Computed values

Formula & Symmetry & Case & Theory & Remark & ⁶¹Ni quadrupole coupling constant [MHz] \\
\hline
monoclinic HfO2 & - & Ni in an interstitial position (Ni_i), charge -1, spin 1/2, about C1 symmetry, nucleus: Ni with 3 O at 1.94 to 2.14 Å and 5 Hf at 2.56 to 2.71 Å, part of the defect and with the most spin & r²SCAN on HSE06 geometries & not checked against measurements; this charge is never the stable one & 21.9 \\
4H-SiC & P63mc & interstitial Ni, 4H polytype, charge +2, spin 1, about C3v symmetry, nucleus: Ni with 6 C at 2.08 to 2.26 Å and 6 Si at 2.15 to 2.56 Å, part of the defect and with the most spin & DD-PBE0 on HSE06 geometries & not checked against measurements & -0.05 \\
bixbyite In2O3 & Ia-3 & Ni on In's site, charge 0, spin 1/2, on the In site with 6 O at a mean 2.18 Å, about Ci symmetry, nucleus: Ni with 6 O at 1.96 to 2.18 Å, part of the defect and with the most spin & DD-PBE0 on HSE06 geometries & not checked against measurements & -34.0 \\
wurtzite GaN & - & substitutional Ni on the Ga site (Ni_Ga), charge 0, spin 3/2, about C3v symmetry, nucleus: Ni with 4 N at 1.94 to 1.95 Å, part of the defect and with the most spin & DD-PBE0 on HSE06 geometries & not checked against measurements & -0.43 \\